Calculated properties

Calculations on the (0001) surface of Cu3Sn (P63/mmc) (8.5 Å film) with PBEsol (remark: doubtful) yield a vacuum work function of 4.60 eV. With r2SCAN, we obtain for the (100) surface of Zr4TiIn3 (I4/mmm) (4.3 Å film) an average nearest-neighbour interatomic distance of 2.972 Å, a vertical distance between the film's topmost and bottommost nuclei of 2.412 Å and a min. internuclear distance of 2.862 Å. With PBEsol, we obtain for the (10-10) surface of Ti2Cu3Si (P63/mmc) (4.2 Å film) a magnetization M of 0.47 μB/atom. Calculations on AgCu (P4/mmm) with SevenNet-l3i5 (machine-learned potential) yield a K0 of 107 GPa. With HSE06, we obtain for Tl₃CdBi (P2₁/m, No. 11) a V/N of 29.6 Å³/atom. Calculations on the (100) surface of Au4InSi (P-1) (4.5 Å film) with SG4 (remark: doubtful: it includes the strain energy of another functional's geometry) yield a surface energy of 0.84 J/m2. Calculations on BaSrZn₂Sn₂ (P-3m1, No. 164) with MS0 yield a near-Fermi-level density of states (DOS, window half-width ≈ 0.4 eV) of 0.305 states/eV per atom. With HSE06, we obtain for a neutral Ni vacancy in Ir2Ni (Pnma) (24-atom cell) a near-Fermi-level density of states (DOS, window half-width ≈ 0.4 eV) of 0.896 states/eV per atom. With SevenNet-l3i5 (machine-learned potential), we obtain for La₂Ir₂RuNi (C2/m, No. 12) a K0 of 142 GPa. With r2SCAN, we obtain for Li₄MgCdCo₂N₄ (Pm, No. 6) (remark: not the ground state) a Hill-averaged shear modulus GH of 65.29 GPa, an E_VRH of 164.7 GPa, a maximum atom-resolved spin moment of 2.384 μB, a Voigt-Reuss-Hill Poisson ratio ν_VRH of 0.261, a longitudinal wave velocity of the polycrystalline aggregate of 6.666 km/s and a transverse sound velocity vt of the polycrystalline aggregate of 3.792 km/s. With r²SCAN+SOC, we obtain for the neutral Pd vacancy (V(Pd)) (site 4 of 7) in Pd₁₃Ag₃ (Amm2, No. 38) (32-atom supercell) a near-Fermi-level density of states (DOS, window half-width ≈ 0.4 eV) of 1.256 states/eV per atom. With MS1, we obtain for Na₃Sr₃Sb₂Bi (P-62m, No. 189) an electron effective mass m* of 0.12 mₑ. Calculations on Ga₅N₂As₂Sb (R3m, No. 160) with MS1 yield a theoretical gap between the highest occupied and lowest unoccupied levels of 0.000 eV. Calculations on In₂Te (Cmcm, No. 63) with r2SCAN yield a formation energy from the elements of -0.26 eV atom⁻¹. When In2Te (phase not stated) is measured, the formation enthalpy is -19 kcal/mol, or -0.275 eV/atom (298 K). With PBEsol, we obtain for a neutral Pd vacancy (next to 3 Ca, 5 Pd and 3 Sb) in Ca2Pd9Sb4 (P-3m1) (45-atom cell, from the pure elements) an E_f of 0.02 eV. Calculations on the (100) surface of CsAuS (Cmcm, No. 63) (10.4 Å thick film) with TM yield a theoretical electronic band gap of 1.89 eV. With optB86b-vdW, we obtain for GeGaSbSe (P3m1) (remark: doubtful: it relaxed to a cell whose proportions differ from the given one's by over 8%) a V/N of 27.3 Å³/atom. With PBEsol, we obtain for the (10-10) surface of FeCo₅ (P-3m1, No. 164) (6.8 Å thick film) an average nearest-neighbour interatomic distance of 2.395 Å, a vertical distance between the film's topmost and bottommost nuclei of 4.963 Å and a min. internuclear distance of 2.393 Å. With HSE06, we obtain for the neutral Ni vacancy (V(Ni)) (site 2 of 4) in RhCoNi₄Al₆ (Pmm2, No. 25) (24-atom supercell, referenced to the pure elements) (remark: doubtful: it includes the strain energy of another functional's geometry) an E_f of 1.04 eV. With vdW-DF, we obtain for the (001) surface of LaZrCu (Cmcm, No. 63) (9.9 Å thick film) a vacuum work function of 2.71 eV. Calculations on the (010) surface of Ca2Mn2P2N (C2/m) (5.5 Å film) with r2SCAN (remark: doubtful) yield a vacuum work function of 3.93 eV. With r²SCAN+rVV10, we obtain for substitutional Hf on the Sc site (Hf(Sc)) in wolframite-type scandium niobate (P2/c, No. 13) (site fraction 1/4) a M_tot per cell of 1 μB and a maximum atom-resolved spin moment of 0.424 μB. With HSE06, we obtain for a neutral Y antisite on the Au site (Y(Au)) (8-fold site) in Y₅RhAu₄ (P4/mmm, No. 123) (40-atom supercell) a near-Fermi-level density of states (DOS, window half-width ≈ 0.4 eV) of 0.539 states/eV per atom. Calculations on a neutral Nb antisite on the Al site (Nb(Al)) in Nb₃Ru₄Al (P4/mmm, No. 123) (32-atom supercell, referenced to the pure elements) with HSE06 (remark: doubtful: it includes the strain energy of another functional's geometry) yield an E_f of 1.58 eV.